{"compound": "W(110) without adsorbates", "system": "recoil ejection of W from the surface, primary knock-on atom: outermost W with 10 W–W bonds to the surface, 11.18 eV along the outward normal, 0.85 nm² simulation cell, 0 K, one trajectory", "method": "r²SCAN molecular dynamics", "force pulling the W back (at 15.94 fs) [eV/Å]": 3.58, "force pulling the W back (at 33.28 fs) [eV/Å]": 3.05, "force pulling the W back (at 49.12 fs) [eV/Å]": 3.87, "force pulling the W back (at 70.85 fs) [eV/Å]": 3.22, "force pulling the W back (at 96.8 fs) [eV/Å]": 2.71, "force pulling the W back (at 123.11 fs) [eV/Å]": 2.03}